r2SCAN+rVV10 run on tetragonal NiTi₃Zn₂ (P4/mmm, tetragonal) finished: density = 6.30 g/cm³, energy above competing phases = 40 meV/atom, cohesive energy = 4.11 eV/atom, states at Fermi level = 0.43 per eV per atom
r2SCAN+rVV10 run on tetragonal MgS₅Zn₄ (I4̄, tetragonal) finished: density = 3.72 g/cm³, energy above competing phases = 19 meV/atom, cohesive energy = 3.48 eV/atom
r2SCAN+rVV10 run on Tl3AgTe2 (P21/c) finished: density = 8.80 g/cm³, energy above competing phases = -2 meV/atom, cohesive energy = 2.81 eV/atom
revTPSS run on rhombohedral MoW₇ (R3̄m, rhombohedral) finished: density = 18.37 g/cm³, states at Fermi level = 0.41 per eV per atom
r2SCAN meta-GGA run on monoclinic AuGe₂Sr₂ (C2/m, monoclinic) finished: density = 6.46 g/cm³, energy above competing phases = 4 meV/atom, cohesive energy = 3.69 eV/atom, states at Fermi level = 0.44 per eV per atom
r2SCAN+rVV10 run on tetragonal Bi₁₀Ca₁₁ (I4/mmm, tetragonal) finished: density = 6.37 g/cm³, energy above competing phases = -7 meV/atom, cohesive energy = 3.35 eV/atom, states at Fermi level = 0.26 per eV per atom
r2SCAN+rVV10 run on triclinic O₁₃Te₅Tm₂ (P1̄, triclinic) finished: density = 6.70 g/cm³, energy above competing phases = 3 meV/atom
r2SCANh run on triclinic CuLi₁₆S₃₂Tl₁₅Zn₁₆ (P1, triclinic) finished: density = 5.26 g/cm³
r2SCAN meta-GGA run on cubic W₃₁Zn (Fm3̄m, cubic) finished: density = 18.88 g/cm³, energy above competing phases = 35 meV/atom, cohesive energy = 7.73 eV/atom, states at Fermi level = 0.39 per eV per atom
r2SCAN+rVV10 run on Ca4ZnO5 (R-3m) finished: density = 4.00 g/cm³, energy above competing phases = 46 meV/atom, cohesive energy = 5.38 eV/atom
r2SCAN+rVV10 run on tetragonal AgInTe₄Zn₂ (I4̄2m, tetragonal) finished: density = 5.83 g/cm³, energy above competing phases = 10 meV/atom, cohesive energy = 2.80 eV/atom
r2SCAN meta-GGA run on hexagonal N₃SnTi₄ (P6₃/mmc, hexagonal) finished: density = 6.19 g/cm³, energy above competing phases = 21 meV/atom, cohesive energy = 6.09 eV/atom, states at Fermi level = 0.50 per eV per atom
r2SCAN meta-GGA run on orthorhombic Li₃S₄Sb (Pmn2₁, orthorhombic) finished: density = 2.56 g/cm³, energy above competing phases = -29 meV/atom, cohesive energy = 3.37 eV/atom
r2SCAN meta-GGA run on orthorhombic CaCu₃La (Cmcm, orthorhombic) finished: density = 5.61 g/cm³, energy above competing phases = 12 meV/atom, cohesive energy = 3.69 eV/atom, states at Fermi level = 0.59 per eV per atom
r2SCAN meta-GGA run on monoclinic Mg₅Pd₆Sc (P2/m, monoclinic) finished: density = 6.91 g/cm³, energy above competing phases = 2 meV/atom, cohesive energy = 3.85 eV/atom, states at Fermi level = 0.42 per eV per atom
r2SCAN meta-GGA run on rhombohedral Al₁₇La₂ (R3̄m, rhombohedral) finished: density = 3.50 g/cm³, energy above competing phases = 23 meV/atom, cohesive energy = 3.81 eV/atom, states at Fermi level = 0.49 per eV per atom
r2SCAN+rVV10 run on LiMgInO3 (Imm2) finished: density = 5.31 g/cm³, energy above competing phases = 13 meV/atom, cohesive energy = 4.76 eV/atom
r2SCAN meta-GGA run on Na2Sb4O11 (R-3c) finished: density = 5.87 g/cm³, energy above competing phases = 17 meV/atom, cohesive energy = 4.21 eV/atom
r2SCAN+rVV10 run on orthorhombic Ce₅O₁₆Zr₃ (C222, orthorhombic) finished: density = 6.73 g/cm³, energy above competing phases = 41 meV/atom, cohesive energy = 7.29 eV/atom
r2SCAN meta-GGA run on tetragonal BNZr₂ (P4/mmm, tetragonal) finished: density = 6.49 g/cm³, energy above competing phases = 85 meV/atom, cohesive energy = 6.91 eV/atom, states at Fermi level = 0.20 per eV per atom
r2SCAN+rVV10 run on tetragonal AgCuMgSiTe₄ (I4̄, tetragonal) finished: density = 5.26 g/cm³, energy above competing phases = 28 meV/atom, cohesive energy = 3.30 eV/atom
r2SCAN meta-GGA run on orthorhombic Hf₂O₁₅Sn₅Ti₃ (Pmm2, orthorhombic) finished: density = 6.55 g/cm³, energy above competing phases = 146 meV/atom, cohesive energy = 5.95 eV/atom
r2SCAN meta-GGA run on triclinic Bi₁₇O₃₆PtY₆ (P1, triclinic) finished: density = 7.77 g/cm³, energy above competing phases = 96 meV/atom, cohesive energy = 4.69 eV/atom
r2SCAN+rVV10 run on triclinic Cl₂Cu₂Te (P1̄, triclinic) finished: density = 5.09 g/cm³, energy above competing phases = 21 meV/atom, cohesive energy = 3.19 eV/atom